B2 PdAl in Pm-3m, Mg incorporated on the Pd sublattice, 1 out of 16 by r²SCAN -> ΔE_sub 1.83 eV
Rb2AuCuTe2, (100)-oriented slab, around 8 Å in thickness, indices relative to the ordered structure's axes, outermost Rb exchanged for K by HSE06 -> ionization energy 4.38 eV
SiO2 in Im-3m, Ag substituting for Si, 1 in 8 by GGA-PBEsol -> theoretical max. energy gap near EF 4.145 eV, theoretical HOMO-LUMO energy gap ΔEHL 0.000 eV [expt.: undoped SiO2 (amorphous, fused silica): band gap = 8.9 eV]
(001)-oriented ScIrGa2 surface in P21/m, 14.4 Å thin film by r²SCAN -> average nearest-neighbor distance 2.587 Å, distance between the top and bottom atomic planes of the slab 12.29 Å, minimum distance between any two atoms 2.517 Å
Na2Al2SSe3 in C2, Sb incorporated on the S sublattice, 1 out of 6 by DD-r²SCANH -> theoretical HOMO-LUMO energy gap ΔEHL 2.364 eV, total spin moment ms of the cell 1 μB, maximum local spin moment 0.530 μB
Hf2Cu2SnSiP2 in P-4m2 by HSE06 -> theoretical band gap 0.00 eV
Pt13Ni3 in Amm2, Co incorporated on the Ni sublattice (next to 2 Ni and 10 Pt), 1 out of 6 by GGA-PBEsol -> mean density of states in a window of roughly ±0.4 eV centred on EF 1.434 states/eV per atom, spin polarization P close to the Fermi level -23.53 %, total spin moment ms of the cell 12.27 μB, maximum local spin moment 2.132 μB
HHgOF in Pmn21 by HSE06 (remark: doubtful: it includes the strain energy of another functional's geometry) -> formation energy per atom -1.04 eV atom⁻¹
(010)-oriented β-B2O3 surface, 9.2 Å thin film by PET-OMAD-S (machine-learned potential) -> surface formation energy 0.64 J m⁻² [expt.: B2O3 (phase not stated): mean surface energy = 0.096 J/m² (solid)]
(110)-oriented Zr4N surface in Cmce, 11.1 Å thin film by r²SCAN -> work function 3.02 eV
Sr2ZnGa3Al4 in P-4m2, Hg substituting for Ga (4-fold site), 1 in 12 by TM (remark: doubtful: it includes the strain energy of another functional's geometry) -> ΔE_sub 0.30 eV
Fe2ZnAl in P4/mmm, neutral Zn vacancy, 32-atom cell, from the pure elements by r²SCAN+rVV10 (remark: doubtful: it includes the strain energy of another functional's geometry) -> formation energy E_f 1.56 eV